First-principles data

| Crystal | Theory | Remark | Thermochemical threshold energy at 0 K [eV] |
|---|---|---|---|
| gas-phase dissociative electron attachment e⁻ + Zr(NCO)(NMe2)3 → Zr(NMe2)3⁻ + NCO | r2SCAN-D4//ωB97X-D3(BJ) | not checked against measurements | 5.24 |
| gas-phase dissociative electron attachment e⁻ + Cr(CO)4(PMe3) → Cr(CO)4⁻ + PMe3 | B2GP-PLYP-D3(BJ)//ωB97X-D3(BJ) | not checked against measurements; spin-contaminated | 0.58 |